Computed values

Within scalar-relativistic r²SCAN, an isolated neutral Ne–Ru atom pair (lowest electronic state located, positive if the negative end points away from Ru) is found to have a dipole moment at R = 1.1 Å of -3.08 D, a dipole moment at R = 1.2 Å of -2.54 D, a dipole moment at R = 1.3 Å of -1.96 D, a dipole moment at R = 1.4 Å of -1.82 D, a dipole moment at R = 1.5 Å of -1.39 D and a dipole moment at R = 1.6 Å of -1.07 D.
gaseous TaH(CH3O)4 was studied in ωB97X-D3(BJ), where its μ equals 1.76 D.